Computed values

Task: estimate the HSE06 (relaxed in HSE06) result for amorphous indium tin oxide (In:Sn = 5:1 in atomic ratio) with interstitial hydrogen (sample of 14 electron-trapping sites, Fermi energy at the conduction band edge) (remark: a learned potential made the glass; not checked against measurements).
Answer: fraction of sites for which q = +1 is the stable charge state 100 %

Task: estimate the HSE06 hybrid DFT result for an O vacancy holding one H in amorphous Sn-Zn oxide (Sn:Zn = 2:1) (sample of 6 electron-trapping sites, Fermi energy at the conduction band edge) (remark: a learned potential made the glass; not checked against measurements).
Answer: fraction of sites for which q = +1 is the stable charge state 100 %